DFT results

DFT (PBEsol) gives Fe/Zr(0001) (single adatom) (remark: functionals disagree on its spin) a shortest interatomic distance to Zr at the top of the lowest hopping barrier of 2.27 Å, a z<sub>TS</sub> − z<sub>top</sub>(clean) for the lowest-barrier hop of 1.54 Å and a size of the adatom's Hirshfeld spin moment at the activated state of the easiest hop of 0.00 μ_B.